DFT results

PBE run on δ-Ni5Ga3 (remark: doubtful: it includes the strain energy of another functional's geometry) finished: enthalpy of formation = -0.36 eV/atom
LDA run on trigonal Zr2Si3C3Sn2 in P3m1 (remark: doubtful: it includes the strain energy of another functional's geometry) finished: enthalpy of formation = 0.28 eV/atom
r2SCAN run on tetragonal ordered In0.2Ga0.8As0.4Sb0.6 in I-4m2 (remark: doubtful: it includes the strain energy of another functional's geometry) finished: enthalpy of formation = -0.26 eV/atom
vdW-DF2 run on orthorhombic Sr3Ni2O5 in Immm finished: enthalpy of formation = -2.40 eV/atom
PET-OMAD-S (machine-learned potential) run on rhombohedral ordered HgS0.2Se0.4Te0.4 in R3m finished: enthalpy of formation = -0.15 eV/atom
PBEsol run on CuCdZn2O4 in Pm finished: enthalpy of formation = -1.06 eV/atom
optB88-vdW run on orthorhombic La2Ni5Cu5 in Amm2 (remark: doubtful: it includes the strain energy of another functional's geometry) finished: enthalpy of formation = -0.27 eV/atom
r2SCAN run on tetragonal YScSi in I4/mmm finished: enthalpy of formation = -0.75 eV/atom
PBE+D3 run on monoclinic Ga5AlN6 in Cm finished: enthalpy of formation = -0.83 eV/atom
PBE run on rhombohedral SbNi2AlO6 in R3 finished: enthalpy of formation = -1.50 eV/atom
LAK run on monoclinic ordered AlTa0.5Nb0.5O4 in C2 (remark: doubtful: it includes the strain energy of another functional's geometry) finished: enthalpy of formation = -3.10 eV/atom
PBE run on monoclinic InGa5Sb2As4 in Pm finished: enthalpy of formation = -0.23 eV/atom
PBE run on RuRhAl2 in Pm finished: enthalpy of formation = -0.88 eV/atom
PBEsol run on CdGa2S4 in Fd-3m finished: enthalpy of formation = -0.64 eV/atom
PBEsol run on CuScGaC2 in P-4m2 finished: enthalpy of formation = 0.60 eV/atom
PBEsol run on orthorhombic NaVOSe in Pmm2 finished: enthalpy of formation = -1.26 eV/atom